Computed values

At the DFT (r2SCAN) level, a (101)-oriented surface of Rb$_2$PbTe$_2$ (space group Ibam, no. 72) shows a γ$_{surf}$ of 0.1 J/m^2.
According to r²SCAN+rVV10, a (110)-oriented surface of Er$_2$NiRhSb$_2$ (space group P-4m2, no. 115) (spin-restricted) has a γ$_{surf}$ of 1.4 J/m^2.
According to DFT (r2SCAN), the (11-20) surface of Be4Se3S (space group P3m1) has a γ$_{surf}$ of 0.5 J/m^2.
At the DFT (r2SCAN) level, a (0001)-oriented surface of ReAu$_5$Bi$_3$Sb$_3$As$_6$ (space group P-3, no. 147) shows a γ$_{surf}$ of 0.5 J/m^2.
At the DFT (r2SCAN) level, a (221)-oriented surface of ordered TiGa$_{0.5}$Al$_{0.5}$ (space group P4/mmm, no. 123) shows a γ$_{surf}$ of 2.0 J/m^2.
According to DFT (r2SCAN), the (331) surface of NbFe2 (space group Fd-3m) has a γ$_{surf}$ of 2.8 J/m^2.
At the DFT (r2SCAN) level, a (11-23)-oriented surface of Mn$_2$Ni$_3$Ga (space group P6$_3$/mmc, no. 194) shows a γ$_{surf}$ of 2.0 J/m^2.
According to DFT (r2SCAN), a (100)-oriented surface of PdCd (space group P4/mmm, no. 123) has a γ$_{surf}$ of 1.3 J/m^2.